compound & symmetry & theory & ΔE$_{f}$ [eV/atom] \\
\hline
cubic manganese rhodium copper antimonide (MnRhCuSb) & F$\bar{4}$3m, No. 216 & DFT-r2SCAN & -0.2 \\
tetragonal BaLaCuFeO$_{5}$ & P4mm, No. 99 & r2SCAN+U & -2.5 \\